DFT results

[r2SCAN with a full core hole] low-density a-InGaZnO4 (ρ = 4.75 g/cm³), O atom (neighbours Zn at 1.94 Å (which has 3 O), Zn at 2.06 Å (3 O), In at 2.20 Å (5 O), In at 2.21 Å (5 O); 2.78 Å from the defect) at an O vacancy (charge +2; the missing O was bonded to 1 In and 3 Zn; nearest metals In at 2.0 Å, Zn at 2.0 Å, Zn at 2.3 Å, Zn at 3.1 Å and Zn at 3.2 Å), 1 eV broadening, energies calibrated against the measured ZnO peak (remark: such values missed their lab check; a learned potential made the glass): leading-edge position of the O K-edge XAS at σ_abs = 0.25 Mb = 531.87 eV, normalized first moment of the O K-edge XAS spectrum over 528–548 eV = 538.28 eV, E_peak (O K-edge XAS, peak 1 of 3) = 533.4 eV, O K-edge absorption peak energy (2nd of 3 peaks) = 536.2 eV, O K-edge absorption peak energy (3rd of 3 peaks) = 544.0 eV